Calculated properties

GGA-PBEsol run on tetragonal AlCu (space group No. 123) (remark: doubtful: the cell and its end members may not have kept one structure) finished: ΔH_mix from the Fm-3m end members Cu and Al = -162.3 meV atom⁻¹